First-principles data

Hf3N7V4 in No. 12 | MACE-MPA-0 (machine-learned potential) | formation energy per atom: -1.35 eV atom⁻¹
HfPd6Sn in P4/mmm | PET-OMat-S (machine-learned potential) | formation energy per atom: -0.71 eV atom⁻¹
FeHf2Si2 in No. 71 | PBEsol | formation energy per atom: -0.85 eV atom⁻¹
Ti2AlO5 in Cmcm | HSE06 (remark: doubtful: it includes the strain energy of another functional's geometry) | formation energy per atom: -3.14 eV atom⁻¹
MnS4Zr2 in No. 227, FM | SCAN+rVV10 (remark: doubtful: it includes the strain energy of another functional's geometry) | formation energy per atom: -1.62 eV atom⁻¹
Ba2O9PbScTi2 in No. 164 | mBEEF | formation energy per atom: -3.00 eV atom⁻¹
Co3GeNi3Si5 in No. 25 | LDA (remark: doubtful: it includes the strain energy of another functional's geometry) | formation energy per atom: -0.49 eV atom⁻¹
Au5Sn in No. 12 | PBEsol | formation energy per atom: -0.05 eV atom⁻¹ [observed: Au5Sn (ζ′, hcp, R32): formation enthalpy = -34.8 kJ/mol]
PdSiTi in No. 186 | HSE06 | formation energy per atom: -0.84 eV atom⁻¹
Co2CuMo in No. 139 | RPA@r²SCAN (remark: doubtful: it includes the strain energy of another functional's geometry) | formation energy per atom: 0.15 eV atom⁻¹
CNb2Si in No. 194 | r2SCAN | formation energy per atom: -0.64 eV atom⁻¹
AgBa2CoN2 in No. 47 | r2SCAN | formation energy per atom: -0.42 eV atom⁻¹
TiHf2S5Se in Cm | rev-vdW-DF2 | formation energy per atom: -1.58 eV atom⁻¹
SSb2Te2 in No. 10 | PBEsol+D3(BJ) (remark: doubtful: it includes the strain energy of another functional's geometry) | formation energy per atom: -0.14 eV atom⁻¹
Pb4GeTe5 in R-3m | r²SCAN+rVV10 (remark: doubtful: it includes the strain energy of another functional's geometry) | formation energy per atom: -0.38 eV atom⁻¹
Hf2KLaO6 in No. 38, input geometry with Cm symmetry | r2SCAN | formation energy per atom: -3.65 eV atom⁻¹
Sr2Pb4I11Br in Pm | rVV10 | formation energy per atom: -1.37 eV atom⁻¹
ScPt2Ge in Cmcm | WC (remark: doubtful: it includes the strain energy of another functional's geometry) | formation energy per atom: -1.01 eV atom⁻¹
CuNi6Ti5 in No. 71 | r2SCAN | formation energy per atom: -0.33 eV atom⁻¹
Hf4Se8Te2Ti in No. 156 | r²SCAN+rVV10 | formation energy per atom: -1.37 eV atom⁻¹
Cu6Sn in No. 166 | PBEsol | formation energy per atom: 0.04 eV atom⁻¹
Lu3N9OSi5 in No. 57 | SevenNet-0 (machine-learned potential) | formation energy per atom: -1.62 eV atom⁻¹
HgLi2S3SeSi in No. 8 | MACE-MPA-0 (machine-learned potential) | formation energy per atom: -0.81 eV atom⁻¹
Ag2Yb in No. 227 | TPSS (remark: doubtful: it includes the strain energy of another functional's geometry) | formation energy per atom: -0.33 eV atom⁻¹